DFT results

Q: What does hybrid DFT (HSE06) give for orthorhombic Na2TlInBr4 (Imma)?
A: The E_f is -1.29 eV per atom.

Q: What does rVV10 give for triclinic C20H16 (P-1) (at a pressure of 1.5 GPa) (remark: doubtful: the cell isn't fully relaxed)?
A: The harmonic mean of the directional hole effective masses is 2.660 m₀.

Task: estimate the PBEsol+DMFT result for rhombohedral Ru3Te4 (R-3m).
Answer: largest persistent d-electron local moment in the paramagnet 0.170 μB, largest instantaneous d-electron local moment 1.564 μB and quasiparticle mass enhancement 1.174

Task: estimate the vdW-DF-cx result for cubic KCl2 (Fm-3m).
Answer: average DOS within approximately ±0.2 eV of the Fermi level 2.464 states/eV per atom, ⟨v_F⟩ 1.705 10⁵ m/s and total-energy difference E − E_C2/m 321.0 meV per atom

Task: estimate the LAK result for double perovskite Sr2AlNbO6 ((001)-plane biaxial strain: +3%).
Answer: m_e* 1.03 m₀

Task: estimate the HSE06+BSE result for triclinic C8H6Br4 (P-1) (at a pressure of 8 GPa).
Answer: E_B of the lowest-lying direct exciton 0.703 eV, spectral position of the lowest-energy bright exciton 3.092 eV and refractive index at 589 nm including excitonic effects 2.302

Q: What does DFT-PBEsol give for VMnIrNi (Pmmm) (on the lattice of VMnIrRh) (remark: doubtful)?
A: The average DOS within approximately ±0.2 eV of the Fermi level is 0.990 states/eV per atom, the ⟨v_F⟩ is 2.786 10⁵ m/s, the DOS spin polarization near E_F is -6.30 %, the maximum site-projected spin moment is 2.612 μB, the MAE (positive for easy axis) is -0.279 meV per atom and the magnetocrystalline anisotropy energy per unit volume (positive values favor an easy axis) is -3.457 MJ/m³.

Task: estimate the GW (G0W0 from PBE) result for cubic Fe (Fm-3m) (+1.5% strain applied along the [111] axis).
Answer: calculated band gap E_g 0.00 eV
As measured, unstrained Fe (phase not stated) has a band gap of 0 eV (a metal, no gap).

Task: estimate the r²SCAN+rVV10 result for tetragonal Ta4RhFe3 (P4/mmm).
Answer: net magnetic moment μ 0.51 μB/atom

Task: estimate the DFT (r2SCAN) result for orthorhombic Sn3SiC (Ima2).
Answer: mass per unit volume 6.300 g/cm^3, mean distance to the closest neighbouring atom 2.324 Å, lattice parameter a 2.895 Å, lattice parameter b 5.800 Å, lattice parameter c 24.88 Å and mean first-shell distance ⟨R⟩ for the Sn site 2.922 Å

Task: estimate the MS-B86bl result for tetragonal Ti5Pt3 (P-4m2).
Answer: average DOS within approximately ±0.2 eV of the Fermi level 0.716 states/eV per atom

Q: What does DFT (r2SCAN) give for PdSnF6 (R-3m)?
A: The harmonic mean of the directional hole effective masses is 1.724 m₀.